DFT results

Task: estimate the r2SCAN result for Al3IrLa3Ge2 (#189).
Answer: reflectivity for light of wavelength 450 nm 52 %, reflectivity for light of wavelength 550 nm 50 %, reflectivity for light of wavelength 633 nm 49 % and reflectivity for light of wavelength 650 nm 50 %

Task: estimate the r2SCAN result for BiGa2Mg (#123).
Answer: reflectivity for light of wavelength 450 nm 77 %, reflectivity for light of wavelength 550 nm 74 %, reflectivity for light of wavelength 633 nm 74 % and reflectivity for light of wavelength 650 nm 75 %